Relaxed structures from a DFT study of the aqueous cleavage of the Si-C bond of Si(OH)F2-CH2SiH3 (a cluster model of SiC or SiCO) by HF with H3O⁺; 3 further explicit waters, its parts already together

They can include metastable forms and fragments. Learned potentials proposed many of the starting structures.

The reactants' complex (1 C, 3 F, 16 H, 5 O and 2 Si atoms, charge +1, singlet), relaxed in B3LYP-D4 in a continuum of water:
27
pbc="F F F"
O 1.131 -0.996 0.474
Si 2.171 -0.262 -0.538
F 2.744 0.981 0.302
F 3.452 -1.21 -0.747
C 1.47 0.266 -2.137
Si -0.075 1.343 -2.067
F -2.427 -0.341 2.411
O 0.054 0.244 2.521
O -2.884 -1.196 0.249
O 0.347 2.718 2.01
O -0.703 -2.644 -0.462
H 0.174 1.252 2.313
H 1.226 -0.643 -2.716
H 2.253 0.805 -2.7
H -1.21 0.573 -1.502
H 0.161 2.532 -1.207
H -0.431 1.8 -3.432
H -2.951 -0.466 -0.388
H -0.933 0.03 2.503
H 0.482 -0.268 1.765
H 0.461 -1.658 0.122
H -2.109 -1.745 -0.049
H -0.683 -3.536 -0.077
H 0.324 2.877 1.051
H 1.219 3.039 2.297
H -2.638 -0.719 1.427
H -0.626 -2.776 -1.422

The products' complex (1 C, 3 F, 16 H, 5 O and 2 Si atoms, charge +1, singlet), relaxed in B3LYP-D4 in a continuum of water:
27
pbc="F F F"
O -0.553 1.27 1.363
Si -0.369 0.966 2.905
F -0.479 -0.573 3.283
F 1.059 1.462 3.384
C 0.146 -2.155 0.296
Si 1.919 -1.596 0.481
F -1.434 1.703 3.828
O -2.492 0.72 -0.134
O 0.9 0.879 -2.537
O -1.329 -0.425 -2.37
O 1.254 2.181 -0.468
H 0.619 1.895 0.233
H -0.191 -2.684 1.201
H -0.516 -1.292 0.134
H 2.417 -0.963 -0.769
H 2.064 -0.604 1.578
H 2.812 -2.745 0.792
H -1.852 -0.36 -3.187
H -3.109 0.086 0.266
H 0.031 0.345 -2.477
H -1.377 1.018 0.776
H 1.631 0.238 -2.602
H 1.039 1.45 -1.631
H -2.137 0.272 -0.939
H -1.184 -1.376 -2.229
H 0.045 -2.837 -0.563
H 1.086 3.126 -0.613

An intermediate (1 C, 3 F, 16 H, 5 O and 2 Si atoms, charge +1, singlet), relaxed in B3LYP-D4 in a continuum of water:
27
pbc="F F F"
O -1.04 2.221 0.044
Si 0.603 2.226 -0.413
F 1.052 3.162 -1.682
F 0.868 3.533 0.651
C 1.845 1.109 0.406
Si 1.201 0.216 1.921
F 0.135 0.998 -1.59
O -2.897 0.674 -0.426
O -0.105 -1.533 -1.483
O 2.063 -2.591 -0.676
O -2.146 -1.768 0.146
H -1.283 2.867 0.726
H 2.706 1.711 0.74
H 2.215 0.346 -0.297
H 0.75 1.18 2.958
H 0.05 -0.662 1.588
H 2.262 -0.638 2.519
H 0.022 -0.536 -1.517
H -3.113 0.692 -1.376
H -2.635 -0.276 -0.191
H -2.066 1.336 -0.249
H -0.86 -1.712 -0.839
H 0.761 -1.972 -1.13
H 2.251 -3.426 -1.136
H 2.063 -2.818 0.269
H -1.897 -1.878 1.08
H -2.804 -2.459 -0.041

An intermediate (1 C, 3 F, 16 H, 5 O and 2 Si atoms, charge +1, singlet), relaxed in B3LYP-D4 in a continuum of water:
27
pbc="F F F"
O -1.032 0.134 0.654
Si -0.477 1.895 0.072
F -0.128 3.395 -0.583
F -2.08 2.159 -0.038
C 0.529 2.105 1.609
Si 2.384 1.904 1.397
F 0.183 1.14 -1.241
O 0.806 -1.762 1.066
O -2.862 -1.053 -0.982
O -0.726 -1.123 -2.48
O 0.589 -2.921 -1.394
H -1.743 -0.306 0.119
H 0.374 3.138 1.967
H 0.204 1.42 2.407
H 3.075 2.182 2.682
H 2.908 2.834 0.366
H 2.725 0.517 0.982
H -0.314 -0.277 -2.193
H 0.609 -2.329 1.83
H -0.329 -0.555 0.83
H 1.689 -1.393 1.243
H -3.61 -0.503 -1.27
H -3.245 -1.905 -0.714
H -1.619 -1.146 -2.005
H -0.132 -1.909 -2.049
H 0.76 -2.578 -0.479
H 1.461 -3.064 -1.797
